DFT results

- dissociation of gaseous AlCl(OSiH3) into AlCl and SiH3O: B2GP-PLYP-D3(BJ)//ωB97X-D3(BJ) (remark: not checked against measurements) bond strength (BDE, 0 K) 3.80 eV
- AgCa (Cmcm, #63), axes a < c < b: r2SCAN + Boltzmann transport with electron-phonon scattering (remark: this method missed its lab check on Hall coefficients for a constant mean free path) low-field Hall coefficient R0 for H ∥ a at T = 295 K -1.09 ×10⁻¹⁰ m³/C, ordinary Hall coefficient R0 at 295 K in a weak field parallel to b (negative for electron-like carriers) -0.495 ×10⁻¹⁰ m³/C, weak-field ordinary Hall constant at 295 K for a c-axis field (positive if hole-like) -1.08 ×10⁻¹⁰ m³/C, low-field ordinary Hall constant at 295 K, averaged over field directions (positive if hole-like) -0.888 ×10⁻¹⁰ m³/C, μ_Hall (295 K, e-ph scattering only, from direction-averaged quantities) 8.1 cm²/(V s)
- amorphous SiO2 with 4.1 OH per nm², reaction O-H* + CCTBA → O-Co2(CO)6(C6H10·H)* (CCTBA = dicobalt hexacarbonyl tert-butylacetylene), 1.45 nm² cell: ωB97M-V//r2SCAN+rVV10 (remark: not checked against measurements; its electronic state is in doubt; one patch of a glass that a learned potential made; the reference surface relaxed to a lower form; the slab has a lower form) energy of the adsorbed products relative to the separated reactants -0.64 eV
- bare TiN(100), tetrakis(dimethylamido)hafnium adsorbed on a full inhibitor layer of butanal (bound by butanal → C4H7O* + ½ H2; 5.6 per nm²), 1.78 nm² cell: r2SCAN+rVV10 (remark: not checked against measurements) adsorption energy of the intact molecule, negative when bound -0.67 eV
- alpha-Al2O3 (R-3c, #167), rhodium interstitial, spin magnetic moments of 0 and 1 μB in charge states +3 and +2, respectively, metastable in charge state +3: HSE06 + one-dimensional multiphonon theory (remark: from an extrapolated curve; other routes probably dominate; such values missed their lab check badly, and real capture can be far faster) σn (direct multiphonon, 300 K, q = +3) 2.9e-23 cm², σn (direct multiphonon, 150 K, q = +3) 2.3e-23 cm², σn (direct multiphonon, 450 K, q = +3) 1.2e-22 cm², direct multiphonon rate coefficient for electron capture at T = 300 K into the defect with initial charge q = +3 5.5e-16 cm³/s, thermal activation energy of σn near 300 K, electron capture at q = +3 0.06 eV
- Ga-Zn-O in the amorphous phase (Ga:Zn at. ratio 1:1), Ga atom (bonded to 4 O; 3.09 Å from the defect) at an O vacancy holding two H (charge +2; as one H on metal and a hydroxyl; the missing O was bonded to 2 Ga and 2 Zn; nearest metals Ga at 1.8 Å, Zn at 2.6 Å, Zn at 2.9 Å, Ga at 3.0 Å and Zn at 3.1 Å): r2SCAN (remark: such values missed their lab check; a learned potential made the glass) nuclear quadrupole coupling constant C_Q of ⁷¹Ga -13.6 MHz, EFG asymmetry parameter η 0.51
- gaseous nBuSH, name: 1-butanethiol: binary-encounter-Bethe (BEB) theory on Hartree-Fock orbitals with an ωB97M-V threshold (remark: not checked against measurements) kiz (Maxwellian, Te = 2 eV) 3.7e-16 m³/s, kiz (Maxwellian, Te = 3 eV) 2.9e-15 m³/s, kiz (Maxwellian, Te = 5 eV) 1.9e-14 m³/s, kiz (Maxwellian, Te = 10 eV) 1e-13 m³/s
- gaseous AlCl: PBE0-D3(BJ) total dipole moment 1.59 D, HOMO eigenvalue -7.03 eV, calculated energy gap between the HOMO and LUMO 5.34 eV, zero-point correction 2.8 kJ mol⁻¹, standard entropy S° at 298 K 228 J/(mol K)
- wurtzite AlN (P63mc), N on Al's site, net spin 0 μB at charge +2 and 1 μB at charge +1: DD-r2SCAN (remark: a lower electronic state was found; such values missed their lab check) energy released on relaxing charge state +2 from the equilibrium geometry of charge state +1 to its own 1.12 eV, Huang–Rhys factor on the q = +2 potential energy surface, starting from the q = +1 structure 17, ħΩ (charge +2, +2/+1 configuration coordinate) 62 meV, energy released on relaxing charge state +1 from the equilibrium geometry of charge state +2 to its own 2.80 eV, Huang–Rhys factor on the q = +1 potential energy surface, starting from the q = +2 structure 67, ħΩ (charge +1, +2/+1 configuration coordinate) 40 meV
- bare Cu(111), O atom (in Cl2OP; bonded to P, and to Cu of the surface) of reacted POCl3 (split into Cl2OP (on Cu) and Cl (on Cu)), coverage 1.14 per nm²: r2SCAN+rVV10 (remark: other products may be lower) O–P bond length 1.52 Å, O–Cu(surf) bond length 2.07 Å, perpendicular height above the outermost heavy atom of the adsorbate-free substrate 2.1 Å
- GaN (P63mc) at a doping level of 1.2×10²¹ cm⁻³ (2.78% substitution of Ga by Cd), periodic dopants in the neutral charge state, lattice vectors of the r2SCAN-relaxed undoped host, spin-orbit effects omitted: HSE06 on r2SCAN geometries (remark: not checked against measurements; its carriers are neither clearly free nor bound) ΔEC on doping (host-core aligned) 0.019 eV, band-unfolding weight of the CBM state 99 %, percentage contribution of cadmium to the conduction band minimum (CBM) 1.5 %, CB edge exchange splitting (minority spin minus majority spin) 0.017 eV
- hydroxylated m-HfO2(-111) slab with 2.3 singly coordinated and 2.3 bridge-bonded OH groups per nm² of surface, C atom (bonded to O and 2 C, and to O of the surface) of intact adsorbed acetylacetone (enol), adsorption density 0.76 nm⁻²: r2SCAN ΔSCF on r2SCAN+rVV10 geometries (remark: not checked against measurements; at best metastable, as a reacted form is lower; a bond of the surface opens) ΔBE(C 1s) vs. C bound to O and 2 C in Hacac(g), with bonds of 1.31, 1.38 and 1.49 Å to heavy atoms -0.06 eV, initial-state part of the C 1s shift (relative to C bonded to O and 2 C in gaseous Hacac, 1.31, 1.38 and 1.49 Å from its heavy neighbours) 1.02 eV, final-state (screening) part of the C 1s shift (relative to C bonded to O and 2 C in gaseous Hacac, 1.31, 1.38 and 1.49 Å from its heavy neighbours) -1.08 eV
- reaction between adsorbed Si2H6 and adsorbed F giving adsorbed SiH3SiH2 and adsorbed HF on Si-terminated C49-TiSi2(021) (indexed with a < c < b): harmonic transition-state theory on optB88-vdW//rev-vdW-DF2 (remark: the same calculation in rev-vdW-DF2 missed its lab check on barriers; a lower path, on which other bonds change too, may exist) log₁₀(k1/s⁻¹), forward step, per site with θ = 1 for each adsorbed reactant, T = 200 °C -1.4, log₁₀(k1/s⁻¹), forward step, per site with θ = 1 for each adsorbed reactant, T = 300 °C 1.1, log₁₀(k1/s⁻¹), forward step, per site with θ = 1 for each adsorbed reactant, T = 400 °C 2.9, base-10 logarithm of the per-site reverse rate constant in s⁻¹ at 300 °C and unit coverages 5.8
- beta-Si3N4 (P6_3/m, #176), boron incorporated on the silicon sublattice, -1 charge state, excluding phonon scattering by free carriers, isotropic average: r2SCAN + T-matrix and Boltzmann transport (remark: this method missed its lab check on dopants that give free carriers; the defect's scattering is probably a little low; this method makes the pure crystal's conductivity far too high; a defect's relative effect may be much too large) defect concentration for a 10% reduction in lattice thermal conductivity at 300 K 5e+19 cm⁻³, defect concentration for a 50% reduction in lattice thermal conductivity at 300 K 8.6e+20 cm⁻³
- pristine Mo(110), reaction Mo(NMe2)4 → C8H23MoN4* + H* (by C-H scission; Mo(NMe2)4 = tetrakis(dimethylamido)molybdenum) at a full inhibitor layer of aniline (bound by aniline → C6H6N* + ½ H2; 2.6 per nm²), less one molecule per cell,, surface cell area 1.54 nm², p = 10 Pa: transition-state theory on rev-vdW-DF2//r2SCAN+rVV10 (remark: not checked against measurements; assumes that the H is carried off; its electronic state is in doubt; with estimated vibrations) log10(r_net / s⁻¹) per site at 150 °C, competing reactions neglected -1.9, log10(r_net / s⁻¹) per site at 250 °C, competing reactions neglected -2.5, log10(r_net / s⁻¹) per site at 350 °C, competing reactions neglected -3.0
- rs-GaN with 4.17 cation% Zn and 4.17 cation% Ti, fully relaxed Ga44Zn2Ti2N48 supercell, one special quasi-random structure: r2SCAN+rVV10 (remark: this method missed its lab check) E − Ewz 812.4 meV per formula unit